DFT results

rhombohedral WPb3S4Se4 in R3m, No. 160 was studied in PBEsol, where its computed smallest direct gap equals 0.468 eV. wurtzite ZnSe (-1.5% axial strain in the [1-100] direction) was studied in GW (G0W0@HSE06), where its computed smallest direct gap equals 2.844 eV. Experiment gives unstrained ZnSe (wurtzite, P63mc) a band gap of 2.8 eV (300 K, direct). Within r2SCAN, cubic Cs2PoI6 in Fm-3m, No. 225 is found to have a computed smallest direct gap of 2.131 eV. monoclinic SnGe4Si7 in Cm, No. 8 was studied in GFN1-xTB (tight binding), where its computed smallest direct gap equals 0.409 eV. monoclinic Br in P21/c, No. 14 was studied in GW (G0W0@HSE06), where its computed smallest direct gap equals 3.199 eV. Within OFR2, cubic NiZnC6N6 in Fm-3m, No. 225 is found to have a computed smallest direct gap of 3.396 eV. orthorhombic TaVO5 in Pmc21, No. 26 (biaxially strained by +3% in the (001) plane) was studied in PBEsol, where its computed smallest direct gap equals 1.722 eV. monoclinic C13H11Br2N2Sb in Cm, No. 8 was studied in r2SCAN, where its computed smallest direct gap equals 2.303 eV. triclinic SeS in P1, No. 1 was studied in LDA, where its computed smallest direct gap equals 1.850 eV. triclinic ordered AuBTe0.25S0.25Se1.5 in P1, No. 1 was studied in PBEsol, where its computed smallest direct gap equals 0.710 eV. hexagonal InB2N3 in P63/m, No. 176 was studied in HSE06, where its computed smallest direct gap equals 3.156 eV and its hole mass (harmonic mean over directions) equals 1.554 m_e. C15H10O2 in P-1 was studied in MGGAC, where its computed smallest direct gap equals 2.162 eV.